{"compound": "WSnS2Se2", "space_group": "P-6m2, #187", "method": "rVV10", "density of electronic states g(E) within roughly 0.4 eV on either side of the Fermi level [states/eV per atom]": 0.403}
{"compound": "TiNb3O8", "space_group": "Cmmm, #65", "method": "DFT (PBE)", "E_f [eV per atom]": -2.64}
{"compound": "ordered AlP0.75Sb0.25", "space_group": "R3m, #160", "system": "(11-20) face, 6.0 Å thick film", "method": "DFT (r2SCAN)", "remark": "doubtful: so small a gap may close between the k-points", "theoretical bandgap [eV]": 0.08}
{"compound": "C40 VSi2", "space_group": "P6422", "system": "(0001) surface, 8.5 Å film", "method": "DFT (LDA)", "remark": "doubtful", "WF [eV]": 4.38, "measured": "VSi2 (P6222): work function 3.2 eV (298 K)"}
{"compound": "HfGeO4", "space_group": "P2/c, #13", "system": "(001) face, 9.9 Å thick film", "method": "HSEsol", "theoretical smallest direct gap [eV]": 4.289}
{"compound": "AgLiCl2", "space_group": "R3m, #160", "system": "(11-20) face, 6.0 Å thick film", "method": "DFT (LDA)", "conduction band minimum below the vacuum level [eV]": 3.87}
{"compound": "TlAlPt4P3I3", "space_group": "P3m1, #156", "method": "PET-OMAD-S (machine-learned potential)", "remark": "doubtful: the cell and its end members may not have kept one structure", "ΔH_mix relative to Pt4Tl2P3I3 (P3m1) and Pt4Al2P3I3 (P3m1) [meV atom⁻¹]": 11.25}
{"compound": "Nb2Ta2Sr4BaO15", "space_group": "P3m1, #156", "method": "SevenNet-l3i5+D3(BJ) (machine-learned potential)", "remark": "doubtful: the cell and its end members may not have kept one structure", "ΔH_mix relative to Ba5Ta2Nb2O15 (P-3m1) and Sr5Ta2Nb2O15 (P-3m1) [meV atom⁻¹]": -1.154}
{"compound": "ordered Hf0.5Ti0.5S2", "space_group": "Pc, #7", "method": "PET-OMAD-S (machine-learned potential)", "G_VRH [GPa]": 37.59, "E_Hill [GPa]": 97.13, "ν (Hill average)": 0.292, "polycrystalline longitudinal elastic wave velocity vl [km s⁻¹]": 4.907, "transverse elastic wave velocity in the polycrystal [km s⁻¹]": 2.660, "ΘD (elastic) [K]": 334.3}
{"compound": "ordered NbS0.5Te1.5", "system": "two-dimensional structure", "method": "DFT (PBEsol)", "density of electronic states g(E) within roughly 0.4 eV on either side of the Fermi level [states/eV per atom]": 0.701}
{"compound": "Ba2Si", "space_group": "Fm-3m, #225", "system": "(111) face, 13.9 Å thick film", "method": "DFT (r2SCAN)", "mean nearest-neighbour (NN) spacing [Å]": 3.477, "z_max − z_min of the slab's atomic positions [Å]": 11.74, "smallest interatomic separation [Å]": 3.463}
{"compound": "AuBr", "system": "two-dimensional structure", "method": "PBEsol+D3(BJ)", "conduction band minimum below the vacuum level [eV]": 3.24}
{"compound": "CdZn2Se3", "space_group": "P3m1", "system": "(11-20) surface, 8.1 Å film", "method": "DFT (LDA)", "surface energy per unit area [J/m2]": 0.44}
{"compound": "ZrHfS3Te", "space_group": "Cm, #8", "system": "two-dimensional structure, 1-layer", "method": "r2SCAN+D3(BJ)", "conduction band minimum below the vacuum level [eV]": 5.06}
{"compound": "zincblende Si0.5Ge0.5", "space_group": "F-43m, #216", "system": "Co-for-Si substitution, substituted fraction x = 1/16", "method": "DFT (PBEsol)", "total spin magnetic moment of the cell [μ_B]": 1, "maximum spin magnetic moment on a single atom [μ_B]": 0.661}
{"compound": "Mg2ZnO3", "space_group": "P2/m", "system": "neutral Zn-on-Mg antisite (site 3 of 3), 48-atom cell", "method": "HSE06@PBE", "theoretical largest spacing between adjacent energy levels near the Fermi level [eV]": 4.260, "theoretical energy gap between occupied and unoccupied states [eV]": 4.260}